{"compound": "the reaction Co(CH2CHCH2)(CO)3* → Co(CO)3* + CH2CHCH2* on Si-terminated CoSi2(111) precovered with 16.1 Si per nm²", "system": "1.49 nm² cell", "method": "r2SCAN+rVV10//rev-vdW-DF2", "remark": "the same calculation in rev-vdW-DF2 missed its lab check on clean surfaces' barriers; it binds differently on the clean surface; the clean surface's value is doubtful", "transition-state destabilisation relative to the clean surface, both energies referenced to the gas (positive = less stable) [eV]": -0.13}
{"compound": "reaction RhCl3* + Si* → RhCl2* + SiCl* on Si-terminated MnP-type RhSi(011) (axes b < a < c) precovered with 12.6 Si per nm²", "system": "surface cell area 1.58 nm²", "method": "r2SCAN+rVV10//rev-vdW-DF2", "remark": "the same calculation in rev-vdW-DF2 missed its lab check on clean surfaces' barriers; the barrier may be too high, as the path starts above the reactants' lowest state; the surface itself rearranges; the layer rearranges into a higher form than its reference, and a lower one may exist; the search may have missed a lower arrangement of the layer; the clean surface's value is doubtful; further bonds break past the saddle", "transition-state destabilisation relative to the clean surface, both energies referenced to the gas (positive = less stable) [eV]": 1.10}
{"compound": "reaction Ru(cymene)(tmm)* → Ru(cyclo[C(CH(CH3)2)CHCHC(CH2)CHCH])(tmm)* + H* on Ru(0001) precovered with 3.8 NH per nm²", "system": "1.59 nm² cell, cymene: p-cymene, tmm: trimethylenemethane", "method": "RPBE//rev-vdW-DF2", "transition-state destabilisation relative to the clean surface, both energies referenced to the gas (positive = less stable) [eV]": 0.81}
{"compound": "elementary step HCOOH* ⟶ COOH* + H* on a Rh(211) surface precovered with hexafluoroacetylacetonate at 1.7 nm⁻²", "system": "1.78 nm² cell, hfac: hexafluoroacetylacetonate", "method": "rev-vdW-DF2", "remark": "this method missed its lab check on clean surfaces' barriers; the layer has a lower arrangement that the search missed; the search may have missed a lower arrangement of the layer; the saddle is mainly another motion than the bond's breaking; the clean surface's cell may differ in width", "transition-state destabilisation relative to the clean surface, both energies referenced to the gas (positive = less stable) [eV]": 0.19}
{"compound": "reaction Ni(CH2CHCH2)(Cp)* → Ni(CH2CCH2)(Cp)* + H* on Si-terminated NiSi2(111) precovered with 7.8 Cl per nm²", "system": "surface cell area 1.15 nm²", "method": "optB88-vdW//rev-vdW-DF2", "remark": "the same calculation in rev-vdW-DF2 missed its lab check on clean surfaces' barriers; the surface itself rearranges; the layer rearranges into a higher form than its reference, and a lower one may exist; it binds differently on the clean surface; the clean surface's value is doubtful", "transition-state destabilisation relative to the clean surface, both energies referenced to the gas (positive = less stable) [eV]": 3.05}
{"compound": "decomposition of CoH(PF3)4* to Co(PF3)4* + H* over Co/Si-terminated CoSi(100) in the presence of coadsorbed N(CH3)2 (2.6 nm⁻²)", "system": "surface cell area 1.56 nm²", "method": "r2SCAN+rVV10//rev-vdW-DF2", "remark": "the same calculation in rev-vdW-DF2 missed its lab check on clean surfaces' barriers; the slab's lower magnetic state isn't used; the clean surface's value is doubtful", "transition-state destabilisation relative to the clean surface, both energies referenced to the gas (positive = less stable) [eV]": 0.31}
{"compound": "RuCl2(CO)3(ads) → RuCl2(CO)2(ads) + CO(ads) on the Al-terminated (100) surface of RuAl at a C2H5 precoverage of 3.7 nm⁻²", "system": "surface cell area 1.07 nm²", "method": "rev-vdW-DF2", "remark": "this method missed its lab check on clean surfaces' barriers; it binds differently on the clean surface", "transition-state destabilisation relative to the clean surface, both energies referenced to the gas (positive = less stable) [eV]": 1.13}
{"compound": "SiH2N(CH3)2–H bond-breaking step SiH3N(CH3)2* → SiH2N(CH3)2* + H* on Si-terminated t-MoSi2(112) with 2.4 (CH3)3CN nm⁻² preadsorbed", "system": "surface cell area 1.65 nm²", "method": "optB88-vdW//rev-vdW-DF2", "remark": "the same calculation in rev-vdW-DF2 missed its lab check on clean surfaces' barriers; it binds differently on the clean surface; the clean surface's cell may differ in width", "transition-state destabilisation relative to the clean surface, both energies referenced to the gas (positive = less stable) [eV]": 1.55}
{"compound": "the reaction H2O2* → 2 OH* on Ir(111) precovered with 1.9 (EtCp) per nm²", "system": "1.61 nm² cell", "method": "RPBE//rev-vdW-DF2", "remark": "it binds differently on the clean surface; the clean surface's cell may differ in width", "transition-state destabilisation relative to the clean surface, both energies referenced to the gas (positive = less stable) [eV]": 0.16}
{"compound": "reaction Al(CH3)2Cl* → Al(CH3)Cl* + CH3* on Al/Ni-terminated NiAl(110) precovered with 3.0 (EtCp) per nm²", "system": "surface cell area 1.64 nm²", "method": "optB88-vdW//rev-vdW-DF2", "remark": "the same calculation in rev-vdW-DF2 missed its lab check on clean surfaces' barriers; it binds differently on the clean surface; the clean surface's cell may differ in width", "transition-state destabilisation relative to the clean surface, both energies referenced to the gas (positive = less stable) [eV]": 1.47}
{"compound": "the reaction IrF6* → IrF5* + F* on Al/Ir-terminated IrAl(110) precovered with 3.9 Al per nm²", "system": "1.02 nm² cell", "method": "rev-vdW-DF2", "remark": "this method missed its lab check on clean surfaces' barriers; only an estimate, as no saddle converged; the clean surface's value is doubtful; the top lies below the separated reactants or products", "transition-state destabilisation relative to the clean surface, both energies referenced to the gas (positive = less stable) [eV]": -3.65}
{"compound": "the reaction MoHCp(CO)3* + O* → MoHCp(CO)2* + CO2* on Mo(110) precovered with 11.4 O per nm²", "system": "1.75 nm² cell", "method": "optB88-vdW//rev-vdW-DF2", "remark": "the same calculation in rev-vdW-DF2 missed its lab check on clean surfaces' barriers; the layer has a lower arrangement that the search missed; the barrier may be far too high, as the path may not begin at the reactant's lowest pose; the layer rearranges into a higher form than its reference, and a lower one may exist; the clean surface's cell may differ in width; the clean surface's value is doubtful", "transition-state destabilisation relative to the clean surface, both energies referenced to the gas (positive = less stable) [eV]": 4.18}
{"compound": "reaction Sc(Me-amd)Cp2* → Sc(CH3NC(CH3)NCH2)Cp2* + H* on Al/Sc-terminated Al3Sc(111) precovered with 6.9 CH3 per nm²", "system": "2.03 nm² cell, Me-amd: N,N'-dimethylacetamidinate", "method": "optB88-vdW//rev-vdW-DF2", "remark": "the same calculation in rev-vdW-DF2 missed its lab check on clean surfaces' barriers; it binds differently on the clean surface", "transition-state destabilisation relative to the clean surface, both energies referenced to the gas (positive = less stable) [eV]": 0.94}
{"compound": "elementary step H2O* → OH* + H* on RuSi(110) (CsCl structure, Ru/Si termination) precovered with 13.4 O nm⁻²", "system": "surface cell area 0.97 nm²", "method": "rev-vdW-DF2", "remark": "this method missed its lab check on clean surfaces' barriers; the layer has a lower arrangement that the search missed; the surface itself rearranges; the layer rearranges into a higher form than its reference, and a lower one may exist; may include a further rebuilding of the surface", "transition-state destabilisation relative to the clean surface, both energies referenced to the gas (positive = less stable) [eV]": -0.22}
{"compound": "SiH2Cl2* → SiHCl2* + H* step on PtSi(011) with Si termination, axes b < a < c, and 5.1 F per nm² preadsorbed", "system": "surface cell area 1.58 nm²", "method": "optB88-vdW//rev-vdW-DF2", "remark": "the same calculation in rev-vdW-DF2 missed its lab check on clean surfaces' barriers; it binds differently on the clean surface", "transition-state destabilisation relative to the clean surface, both energies referenced to the gas (positive = less stable) [eV]": 0.17}
{"compound": "splitting of surface-bound SiH2Cl2 into adsorbed SiH2Cl and one chlorine adatom on the silicon-terminated (10-12) face of NbSi2 precovered with 16.9 niobium atoms per square nanometer", "system": "surface cell area 1.53 nm²", "method": "r2SCAN+rVV10//rev-vdW-DF2", "remark": "the same calculation in rev-vdW-DF2 missed its lab check on clean surfaces' barriers; the layer has a lower arrangement that the search missed; the surface itself rearranges; the layer is metastable; the clean surface's value is doubtful; further bonds break past the saddle", "transition-state destabilisation relative to the clean surface, both energies referenced to the gas (positive = less stable) [eV]": -2.77}
{"compound": "reaction Ti(N(CH3)2)4* → Ti(CH3NCH2)(N(CH3)2)3* + H* on Si-terminated C54-TiSi2(111) precovered with 13.2 H per nm²", "system": "surface cell area 1.82 nm²", "method": "optB88-vdW//rev-vdW-DF2", "remark": "the same calculation in rev-vdW-DF2 missed its lab check on clean surfaces' barriers; the layer has a lower arrangement that the search missed; the surface itself rearranges; counts from the reactant's rearranged layer; the search may have missed a lower arrangement of the layer; may include a further rebuilding of the surface", "transition-state destabilisation relative to the clean surface, both energies referenced to the gas (positive = less stable) [eV]": 0.41}
{"compound": "splitting of surface-bound SiH2Cl2 into adsorbed SiH2Cl and one chlorine adatom on the silicon-terminated (110) face of Mo3Si precovered with 7.4 bromine atoms per square nanometer", "system": "surface cell area 1.35 nm²", "method": "rev-vdW-DF2", "remark": "this method missed its lab check on clean surfaces' barriers; it binds differently on the clean surface", "transition-state destabilisation relative to the clean surface, both energies referenced to the gas (positive = less stable) [eV]": 3.17}
{"compound": "splitting of surface-bound N(CH3)2 into adsorbed CH3NCH2 and one hydrogen adatom on the aluminum-terminated (110) face of Al3Ta precovered with 8.6 oxygen atoms per square nanometer", "system": "surface cell area 1.4 nm²", "method": "rev-vdW-DF2", "remark": "this method missed its lab check on clean surfaces' barriers; the layer has a lower arrangement that the search missed; the surface itself rearranges; counts from the reactant's rearranged layer; the search may have missed a lower arrangement of the layer", "transition-state destabilisation relative to the clean surface, both energies referenced to the gas (positive = less stable) [eV]": -0.39}
{"compound": "reaction AlI3* → AlI2* + I* on Al-terminated θ-CuAl2(001) precovered with 2.2 acac per nm²", "system": "1.83 nm² cell, acac: acetylacetonate", "method": "r2SCAN+rVV10//rev-vdW-DF2", "remark": "the same calculation in rev-vdW-DF2 missed its lab check on clean surfaces' barriers; the layer has a lower arrangement that the search missed; the surface itself rearranges; the layer rearranges into a higher form than its reference, and a lower one may exist; the clean surface's cell may differ in width; the clean surface's value is doubtful", "transition-state destabilisation relative to the clean surface, both energies referenced to the gas (positive = less stable) [eV]": 0.81}
{"compound": "the reaction TiI4* → TiI3* + I* on Al-terminated Al3Ti(110) precovered with 5.7 C2H5 per nm²", "system": "1.4 nm² cell", "method": "r2SCAN+rVV10//rev-vdW-DF2", "remark": "the same calculation in rev-vdW-DF2 missed its lab check on clean surfaces' barriers; the saddle has no imaginary mode on a rigid slab; the program warned about an electronic state; the layer rearranges into a higher form than its reference, and a lower one may exist; it binds differently on the clean surface", "transition-state destabilisation relative to the clean surface, both energies referenced to the gas (positive = less stable) [eV]": 2.87}
{"compound": "Si2H6* → 2 SiH3* at the Ni/Si-terminated NiSi(111) surface covered beforehand by 8.6 CO per square nanometre", "system": "surface cell area 1.16 nm²", "method": "r2SCAN+rVV10//rev-vdW-DF2", "remark": "the same calculation in rev-vdW-DF2 missed its lab check on clean surfaces' barriers; the saddle has no imaginary mode on a rigid slab; the surface itself rearranges; the layer rearranges into a higher form than its reference, and a lower one may exist; DFT didn't follow the whole path; it binds differently on the clean surface", "transition-state destabilisation relative to the clean surface, both energies referenced to the gas (positive = less stable) [eV]": 1.55}